{"compound": "HfMoN2", "space_group": "P-6m2", "method": "PET-OMat-S (machine-learned potential)", "shear modulus (VRH average) [GPa]": 73.30, "Hill-averaged Young's modulus [GPa]": 200.3, "ν (Hill average)": 0.366, "longitudinal wave velocity of the polycrystalline aggregate [km s⁻¹]": 5.911, "shear sound speed (polycrystalline) [km s⁻¹]": 2.715, "Debye characteristic temperature from elastic data [K]": 391.1}